- TlGaSeTe in P-6m2, -1.5% biaxial strain parallel to (0001): r2SCAN+D3(BJ) V/N 29.7 Å³/atom
- Ti2SbBi in R-3m: r2SCAN meta-GGA ρ 7.795 g/cm3, average distance from each atom to its closest neighbor 2.790 Å, a-axis length 3.994 Å, c-axis lattice parameter 19.73 Å, average Ti-site bond length (6 nearest neighbors) 2.835 Å
- V3Zn2 in I4/mmm, +1.5% axial strain in the [110] direction: PET-MAD-S 1.6 (machine-learned potential) strain energy E_s -0.627 meV per atom, uniaxial stress (+ tensile, − compressive) -0.981 GPa
- Mg2ZnBN3 in P63/mmc, -2.25% biaxial strain parallel to (0001): HSE06 hybrid DFT computed VBM–CBM gap 2.19 eV
- ordered Cd0.8Mg0.2Se0.1S0.1Te0.8 in P1, under 6 GPa: GGA-PBEsol harmonic mean of the directional hole effective masses 0.223 mₑ
- HfV3O6 in R-3, at the lattice parameters of HfNb3O6: HSE06 hybrid DFT total magnetic moment per atom 0.60 μ_B/atom
- ordered Hg0.125Mg0.875S0.75Se0.25 in P3m1: r2SCAN meta-GGA heat of formation -1.42 eV/atom
- SrAgTeCl in P4/nmm: TPSS CBM effective mass 0.22 mₑ